{"formula": "monoclinic HfO2", "case": "scandium at the hafnium position paired with interstitial lithium, charge +1, spin 1/2, about C1 symmetry, nucleus: O with 3 Hf at 2.04 to 2.16 Å, 2.73 Å from the atom with the most spin", "xc": "r2SCAN on HSE06 geometries", "site spin magnetisation (Voronoi-cell integration) [electrons]": 0.084}
{"formula": "zinc-blende GaAs", "sg": "F-43m, no. 216", "case": "silicon at the arsenic position paired with a vacant arsenic site, charge -1, spin 1/2, about C1 symmetry, nucleus: Ga with 4 As at 2.45 to 2.46 Å, 4.13 Å from the atom with the most spin", "xc": "DD-PBE0 on HSE06 geometries", "remark": "this charge is never the stable one", "site spin magnetisation (Voronoi-cell integration) [electrons]": 0.028}
{"formula": "rutile SnO2", "sg": "P42/mnm", "case": "Cr on Sn's site, charge 0, spin 1, about D2h symmetry, nucleus: Sn with 6 O at 2.06 to 2.08 Å, 3.69 Å from the atom with the most spin, mean of 4 alike", "xc": "r2SCAN on HSE06 geometries", "site spin magnetisation (Voronoi-cell integration) [electrons]": 0.002}
{"formula": "diamond cubic Si", "case": "substitutional gold paired with substitutional germanium, charge +1, spin 1, about Cs symmetry, nucleus: Si with 4 Si at 2.35 to 2.36 Å, 5.87 Å from the atom with the most spin", "xc": "DD-PBE0 on HSE06 geometries", "remark": "the ground state is unsure", "site spin magnetisation (Voronoi-cell integration) [electrons]": 0.026}
{"formula": "3C-SiC", "sg": "F-43m", "case": "Au on Si's site, 3C polytype, charge 0, spin 3/2, about Td symmetry, nucleus: Si with 4 C at 1.88 to 1.89 Å, 5.34 Å from the atom with the most spin, mean of 12 alike", "xc": "DD-PBE0 on HSE06 geometries", "site spin magnetisation (Voronoi-cell integration) [electrons]": 0.000}
{"formula": "HfZrO4", "sg": "Pc", "case": "C on O's site next to Si on Hf's site, polar orthorhombic phase, Hf and Zr in alternate (001) planes, charge +1, spin 1/2, on the O site with 2 Hf and 1 Zr at a mean 2.11 Å, about C1 symmetry, nucleus: Si with 3 O at 1.65 to 1.70 Å and 1 C at 1.85 Å, part of the defect, 1.85 Å from the atom with the most spin", "xc": "DD-PBE0 on HSE06 geometries", "site spin magnetisation (Voronoi-cell integration) [electrons]": 0.029}
{"formula": "wurtzite AlN", "case": "zirconium at the aluminum position paired with a vacant nitrogen site, charge -1, spin 1/2, about Cs symmetry, nucleus: Zr with 4 N at 2.12 to 2.86 Å, part of the defect and with the most spin", "xc": "HSE", "site spin magnetisation (Voronoi-cell integration) [electrons]": 0.355, "spin-up minus spin-down s occupation in the atom's PAW sphere [electrons]": 0.025, "p-projected spin magnetization within the atom's PAW sphere [electrons]": 0.018, "Nd↑ − Nd↓ in the atom's PAW sphere [electrons]": 0.162, "atomic f spin population ρf (PAW sphere) [electrons]": 0.001}
{"formula": "baddeleyite (ZrO2)", "case": "hafnium at the zirconium position paired with niobium at the zirconium position, charge -1, spin 1, about C1 symmetry, nucleus: Zr with 7 O at 2.07 to 2.26 Å, 3.43 Å from the atom with the most spin", "xc": "r2SCAN on HSE06 geometries", "site spin magnetisation (Voronoi-cell integration) [electrons]": 0.013}